Computed values

Q: What does r²SCAN molecular dynamics give for the recoil ejection of HfCl from the surface of reconstructed bare monoclinic HfO$_2$(001) with 5.7 nm⁻² of O sites then each taken by 2 Cl (kick along the outward normal to the group HfCl as a whole, which has 2 Hf-O and 3 Hf-Cl bonds to the surface and whose Hf lies 2.26 Å below the highest atom, 1.06 nm² cell at 0 K) (remark: not checked against measurements)?
A: The estimated outward kinetic energy of the ejected HfCl$_2$O after a recoil of 10.79 eV is 0.08 eV, the estimated outward kinetic energy of the ejected HfCl$_2$O after a recoil of 11.57 eV is 0.60 eV, the estimated outward kinetic energy of the ejected HfCl$_2$O after a recoil of 12.98 eV is 1.48 eV, the estimated outward kinetic energy of the ejected HfCl$_2$O after a recoil of 16.76 eV is 4.27 eV and the estimated outward kinetic energy of the ejected HfCl$_2$O after a recoil of 24.96 eV is 8.68 eV.